Calculated properties

t-phase ZrO$_2$ (P42/nmc) doped with 3.12% Al (cation-site basis) and 1.56% Cl (anion-site basis), relaxed lattice parameters and positions (zero stress), one Zr$_{31}$AlO$_{63}$Cl SQS, no configurational averaging by r2SCAN (remark: the same calculation in r2SCAN+rVV10 missed its lab check) → average clamped static dielectric constant 56.1, smallest principal static relative permittivity, strain-clamped 18.2, intermediate principal static dielectric constant (strain-clamped) 73.6, largest principal static dielectric constant at fixed strain 76.4
bare zinc-blende ZnS(110), etch step HCl(g) → Cl (on 1 Zn) + H (on 1 S), with the surface's Zn-S parted (HCl splitting its H-Cl bond, starting over Zn and S), periodic slab with a lateral area of 1.22 nm² by r2SCAN+rVV10 → ZPE correction to E$_a$ (adsorbed state → TS) -0.07 eV, ZPE correction to the transition-state energy relative to the separated reactants -0.04 eV, ΔZPE for reactant adsorption 0.04 eV, change in zero-point energy from the separated reactants to the product 0.05 eV
a-GaZnO (Ga:Zn = 2:1), Zn atom (bonded to 4 O; 3.36 Å from the defect) at an O vacancy (charge 0; the missing O was bonded to 3 Ga; nearest metals Ga at 1.4 Å, Ga at 2.2 Å, Ga at 2.8 Å, Zn at 3.3 Å and Ga at 3.3 Å) by r2SCAN (remark: not checked against measurements; a learned potential made the glass; with the core hole its sign may differ) → initial-state ΔBE(Zn 1s) vs. the Zn mean in the defect-free film 0.24 eV, change in the atom's initial-state Zn 1s binding energy on introducing the defect 0.17 eV
reaction Zr(CH3O)(MeCp)2(CH3)* → Zr(cyclo[C(CH2)CHCHCHCH])(CH3O)(MeCp)(CH3)* + H* on Al-terminated D023-ZrAl3(110) by optB88-vdW//rev-vdW-DF2 (remark: this method puts whole depositions too far uphill) → surface reaction energy ΔE, each adsorbate in its own cell -0.03 eV
unsupported (01$\bar{1}$2) slab of corundum-type α-Al$_2$O$_3$ (space group R$\bar{3}$c) containing 8 cation layers, indices referred to a 4.8 × 4.8 × 13.0 Å cell, 1 × (2 N substituting for 3 O) per 24 Å² surface cell on each side by r2SCAN+rVV10 (remark: not checked against measurements) → mean cation q$_{Bader}$ (cation layer 1 from the surface, two-face average) 2.43 e, mean cation q$_{Bader}$ (cation layer 2 from the surface, two-face average) 2.46 e, mean cation q$_{Bader}$ (cation layer 3 from the surface, two-face average) 2.51 e, mean cation q$_{Bader}$ (cation layer 4 from the surface, two-face average) 2.52 e
S replacing O near the interface of amorphous HfO$_2$ on a single WS$_2$ layer, at a depth of 0.7 Å in amorphous HfO$_2$ from interface 1, 2-fold coordinated by Hf by HSE06+D3(BJ) (remark: one site in one model; a metastable level; not converged with the cell's size; this method missed its lab check; includes rebonding) → total mass-weighted displacement, +2/+1 20.4 amu^½ Å
Si, S–N defect pair ($\mathrm{S_{Si}}$–$\mathrm{N_{i}}$), charge 0, spin 1/2, about Cs symmetry, nucleus: Si with 4 Si at 2.35 to 2.36 Å, 3.87 Å from the atom with the most spin by HSE06 (remark: the cell is far too small for this state) → Voronoi atomic spin population ρ 0.010 electrons, s-projected spin magnetization within the atom's PAW sphere 0.002 electrons, p-orbital spin population in the atom's PAW sphere 0.001 electrons
hydroxylated anatase TiO2(001), with 4.7 terminal OH per nm², Ti atom (in F2HOTi; bonded to 2 F and O, and to 2 O of the surface) of the adsorbed product of the step O-TiF3* + H2O → O-TiF2(OH)* + HF (earlier: TiF4 binds at O-H and loses F as HF), coverage 0.78 per nm² by r2SCAN ΔSCF on r2SCAN+rVV10 geometries (remark: not checked against measurements; the real surface's full reconstruction is left out; the product may have lower forms; less sure for a transition metal in a compound) → Ti 2p3/2 initial-state shift vs. Ti bound to 4 F in TiF$_4$(g) -0.91 eV
Mo (Im-3m), Al-Cl pair (Al on Mo's site and Cl on Mo's site), 108-site supercell, 5.13 Å apart, on lattice sites 5.23 Å apart, sharing no host neighbours by r2SCAN (remark: this method missed its lab check on indium's pairs in Cu and Ag; may not be converged with the k-mesh) → E$_{bind}$ (> 0 attractive, < 0 repulsive) -0.012 eV
β-Si3N4(0001) with 6.0 OH and 6.0 NH per nm², C atom (in C8H25N4Ti; bonded to 3 H and N; one of 8 alike) of reacted Ti(NMe2)4 (turned into C8H25N4Ti (with H from the slab, on O)), coverage 0.67 per nm² by r2SCAN on r2SCAN+rVV10 geometries (remark: the surface is metastable, as it has a lower form; other products may be lower) → atoms-in-molecules (AIM) charge on C in the ground state 0.39 e, Bader charge of C with the core hole (hole charge included) -0.74 e, extra electrons in the adsorbate's Bader volumes with the core hole relative to the ground state (overestimate of charge transfer) 0.07, spread of the C 1s initial-state shifts across like atoms (highest minus lowest) 0.79 eV
zircon-type HfSiO$_4$, N–Si defect pair ($\mathrm{N_{O}}$–$\mathrm{Si_{Hf}}$), charge 0, spin 1/2, about Cs symmetry, nucleus: O with 1 Si at 1.63 Å and 2 Hf at 2.11 to 2.27 Å, 2.92 Å from the atom with the most spin, mean of 2 alike by HSE06 → smallest-magnitude principal value of the ¹⁷O hyperfine tensor -1.96 MHz, ¹⁷O principal hyperfine coupling constant (middle by magnitude) -2.05 MHz, ¹⁷O principal hyperfine coupling constant (largest in magnitude) -9.73 MHz, core-polarization contribution to the ¹⁷O isotropic hyperfine coupling constant 1.84 MHz
cubic Rh (Fm$\bar{3}$m, cubic), pair of nitrogen interstitials, 108-site supercell, pair separation 4.01 Å, 1 common host neighbor, each N coordinated by 6 Rh by PBEsol on rescaled r2SCAN geometries (remark: not checked against measurements) → E$_{bind}$ (> 0 attractive, < 0 repulsive) -0.250 eV
bare Al(111), band of the skeletal bend at C bonded to O and Ru (mixed with the skeletal bend at Ru bonded to three Al and six C; the 3rd highest in wavenumber of 3 such; one mode per cell) at the reacting site after the step Ru(dmbd)(CO)3 → Ru(dmbd)(CO)2* + CO* (dmbd = 2,3-dimethylbutadiene), 1.1 nm² cell by r2SCAN+rVV10 (remark: not checked against measurements; the product may have lower forms) → IR intensity per cell with the field normal to the surface 0.1 km/mol
R3m InGaZnO$_4$ with 11.1% of the Zn atoms replaced by Sc (1.4×10²¹ cm⁻³), host crystal with unmixed Ga and Zn layers at its undoped r2SCAN lattice constants, regularly spaced neutral dopants, without spin-orbit effects by LAK on r2SCAN geometries (remark: not checked against measurements) → E$_F$ − E$_{CBM}$ of the pure host at equal electron concentration with a homogeneous compensating background charge 1.312 eV
GaAs, Mg–Si defect pair ($\mathrm{Mg_{Ga}}$–$\mathrm{Si_{Ga}}$), charge 0, Cs symmetry, atom: the defect's Si, with 4 As as neighbours by r2SCAN → on-site force constant along the stiffest axis (all other atoms fixed) 13.1 eV/Å², on-site IFC (intermediate axis, other atoms fixed) 12.1 eV/Å², lowest eigenvalue of the single-atom Hessian (all other atoms frozen) 11.6 eV/Å²
amorphous HfO2 on monolayer WSe2, Hf atom (bonded to 6 O at 2.06 to 2.29 Å and 1 Cl at 2.47 Å; bonded to the added Cl; 2.7 Å into the amorphous HfO2 from the interface) at an O dangling bond (backed by two Hf) with Cl in place of the O (charge 0; 0.9 Å into the amorphous HfO2 from the interface) in a stack by HSE06 ΔSCF on HSE06+D3(BJ) geometries (remark: atoms' shifts narrowly missed their lab check; one small model of the interface; the frozen core made Hf's shifts 21% too large in test molecules) → Hf 4f BE shift vs. the same atom without the defect -0.11 eV
gas-phase dissociation Pt(CO)3(NMe3) → Pt(CO)3 + NMe3 by B2GP-PLYP-D3(BJ)//ωB97X-D3(BJ) (remark: not checked against measurements) → dissociation energy at 0 K 0.55 eV
the reactant complex of the gas-phase ligand exchange MoH(O)2Br + BH3 → MoH2(O)2 + BH2Br, singlet by ωB97X-D3(BJ) → length of the Mo–Br bond that is cleaved in the reaction 2.39 angstrom, Mayer bond index of the Mo-Br bond that the reaction cleaves 1.06, length of the B–H bond that is cleaved in the reaction 1.53 angstrom, Mayer bond index of the B-H bond that the reaction cleaves 0.27, Mo–H separation for the bond created by the reaction 1.74 angstrom, molybdenum-hydrogen bond order from Mayer analysis for the bond that the reaction forms 0.66
monoclinic HfO2 (P21/c), Nb on Hf's site next to a vacancy of O, charge -2, spin 1/2, on the O site with 4 Hf at a mean 2.20 Å, about C1 symmetry, nucleus: Hf with 7 O at 2.04 to 2.28 Å, 3.45 Å from the atom with the most spin by PBEsol on HSE06 geometries (remark: hardly checked against measurements for such a metal; the isotropic part lacks core polarization) → A$_{iso}$(¹⁷⁷Hf) 17.1 MHz, dipolar ¹⁷⁷Hf hyperfine coupling constant T (A∥ = a$_{iso}$ + 2T) 0.46 MHz
(0001) face of ruthenium with 25% of its hcp hollows filled by oxygen in a 2×2 superstructure, intact adsorbed Hf(NEt2)4, surface concentration Γ = 0.57 nm⁻² by r2SCAN on r2SCAN+rVV10 geometries → work function after adsorption 4.12 eV
amorphous 1:1:2 indium-gallium-zinc oxide, Zn atom (bonded to 4 O; 3.04 Å from the defect) at interstitial H (charge -1; as a hydroxyl; nearest metals Zn at 2.5 Å, Zn at 2.6 Å, Ga at 2.7 Å, In at 2.9 Å and Zn at 3.0 Å) by r2SCAN (remark: such values missed their lab check; a learned potential made the glass; metals trap two of the electrons, and in HSE06 such forms are almost never as stable as charge +1; includes a lasting rearrangement of the glass) → nuclear quadrupole coupling constant C_Q of ⁶⁷Zn -18.7 MHz, quadrupolar asymmetry 0.65
orthorhombic Pca2₁ ZrO$_2$, (011) film biaxially strained by 0%, P reversal in 32 f.u., lowest path found, path unconstrained by r2SCAN (remark: not checked against measurements) → ΔE$_{sw}$ (switching barrier) 41.6 meV per formula unit
Ru_Si substitutional defect at the coincidence-site-lattice interface of Si-terminated CoSi$_2$(111) and Ti(0001), Γ = 1/0.86 atoms/nm², 7:12 interface supercell, twisted by 10.9°, Ti lattice strained -2.2% and -2.2% by r2SCAN (remark: not checked against measurements; an idealized interface, with no sites tried inside the Ti; the partner has distorted; a lower, rearranged form isn't counted; the host has moments that may be an artifact; the interface was relaxed in a higher electronic state) → solute binding energy at the most stable site relative to a substitutional site in bulk CoSi$_2$, negative if bound -0.07 eV
dangling bond on a Si atom bonded to three O, with F added, near the interface of SiO$_2$ on Si(110) in model no. 2, d$_{int}$ = 3.5 Å (in a-SiO$_2$, from interface #1) by r2SCAN (remark: one site in one model; the site was built around H, so may be tight; a lower structure may be missing; not checked against measurements) → passivation energy E$_{pass}$ vs. molecular F$_2$ (E$_F$ = E$_v$ + E$_g$/2 of Si, exothermic if negative) -5.89 eV, energy change on passivation by HF, giving off 1/2 H$_2$, with the Fermi level at the centre of the silicon band gap (negative if energy is released) -3.07 eV
normal near-interface Zr-O bond in the o-Hf$_{0.5}$Zr$_{0.5}$O$_2$(100) on a-SiO$_2$ system, 0.6 Å into the orthorhombic Hf0.5Zr0.5O2 from interface 1, total charge 0, reaction: Zr-O + H2 → Zr-H + H-O by r2SCAN + transition-state theory with a kT/h prefactor (remark: one path at one site in one model; not checked against measurements) → log10 k$_f$ (k$_f$ in s⁻¹, ZPE-corrected) at 125 °C -8.5, log10 k$_f$ (k$_f$ in s⁻¹, ZPE-corrected) at 400 °C 0.4, log10 of the backward rate constant in s⁻¹, including ZPE correction, at 125 °C 3.8, log10 of the backward rate constant in s⁻¹, including ZPE correction, at 400 °C 7.8
clean (100)-oriented TiN surface, C atom (bonded to 3 H and C; one of 4 alike) of intact adsorbed Hf(NEtMe)4, surface concentration Γ = 0.56 nm⁻² by r2SCAN+rVV10 → bond distance R(C–H) 1.09 angstrom, d_C-C 1.52 angstrom, z − z(top heavy atom of the adsorbate-free surface) 4.2 angstrom
rhombohedral ZnInGaO$_4$ (R3m, rhombohedral), Ca on the Ga site ($\mathrm{Ca_{Ga}}$), ordered model, q = -1, n$_{def}$ = 1×10²⁰ cm⁻³, without phonon-carrier scattering by r2SCAN + T-matrix and Boltzmann transport (remark: this method missed its lab check on dopants that give free carriers; the defect's scattering is probably a little low; the real, disordered material conducts heat much less well) → lattice contribution to the thermal conductivity in the c direction at 300 K 15.9 W/(m K)
Y$_2$Si$_2$O$_7$ in non-crystalline form, one Ne atom, energetically preferred site in one glass model, centered 2.56 Å from the nearest atom of the unperturbed network, closest approach Ne–O at 2.60 Å by r2SCAN+rVV10 (remark: not checked against measurements; a learned potential made the glass) → ΔE$_{sol}$ (free gas → dissolved state, negative if exothermic) -0.01 eV, zero-point correction to the dissolution energy 0.02 eV
gaseous Fe(C4H6)(CO), name: (butadiene)(carbonyl)iron by binary-encounter-Bethe (BEB) theory on G0W0 levels//ωB97X-D3(BJ) (remark: not checked against measurements; spin-contaminated) → maximum total electron-impact ionization cross section 18.1 Å², electron ionization (EI) cross-section peak energy 82 eV
a-InGaO (In:Ga = 1:2), H atom (neighbours Ga at 1.70 Å (which has 4 O), Ga at 1.90 Å (4 O), In at 2.38 Å (4 O); nearest O at 2.43 and 2.48 Å) at an O vacancy holding one H (charge +1; as H on metal; the missing O was bonded to 1 In and 3 Ga; nearest metals Ga at 1.9 Å, Ga at 1.9 Å, Ga at 2.2 Å, In at 2.3 Å and Ga at 3.4 Å) by LAK on r2SCAN geometries (remark: such values missed their lab check, which had only other elements; a learned potential made the glass) → ²H QCC (C_Q) 0.068 MHz, quadrupolar asymmetry 0.19
perovskite BaTiO3 with 4 Sr for Ba and 4 Hf for Ti in 8 formula units, one quasi-random cell, stress-free, space group P1 by HSE06 on r2SCAN+rVV10 geometries (remark: not checked against measurements) → calculated band gap 4.19 eV
amorphous SiO$_2$ with a surface OH concentration of 4.1 × 10¹⁴ cm⁻², etch step (*O)3Si(OH) + HF(g) + HF(g) → (*O)2SiF(OH) + *OH + HF(g) (HF breaking the Si-O back bond, with a second HF as the proton's relay), initial d(Si–O) = 1.60, 1.63, 1.64, 1.64 Å at one Si site, 1.45 nm² supercell by ωB97M-V//r2SCAN+rVV10 with a CCSD(T) cluster correction (remark: r2SCAN+rVV10 missed its lab check on barriers; one patch of a glass that a learned potential made; one site of one small amorphous model; the surface is metastable, as it has a lower form) → activation energy from the adsorbed state 1.46 eV